Calculated properties

With r2SCAN+rVV10, we obtain for the (11-20) surface of wurtzite BeO (P63mc) a specific surface energy of 1.8 J m⁻².
With r2SCAN+rVV10, we obtain for the (101) surface of tetragonal BaNi2As2 (I4/mmm) (no spin) a specific surface energy of 0.9 J m⁻².
With r2SCAN, we obtain for the (10-10) face of Ta6HfMg2O11 (P-3m1) (remark: may be polar) a specific surface energy of 1.7 J m⁻².
Calculations on the (10-11) face of BiAgBa (P6_3/mmc) with r2SCAN+rVV10 yield a specific surface energy of 0.7 J m⁻².
With r2SCAN+rVV10, we obtain for the (211) surface of Ba3TiTe5 (Imm2) a specific surface energy of 0.6 J m⁻².
With r2SCAN+rVV10, we obtain for the (001) face of Be4LaKN4 (P4/nbm) (alternate slab termination) (remark: may be polar) a specific surface energy of 1.0 J m⁻².
With r2SCAN, we obtain for the (001) face of Pb3Pd5Rb (P4/mmm) (alternate slab termination) a specific surface energy of 0.5 J m⁻².
With r2SCAN, we obtain for the (0001) surface of KCu4Sb2 (R-3m) (another cut) a specific surface energy of 0.6 J m⁻².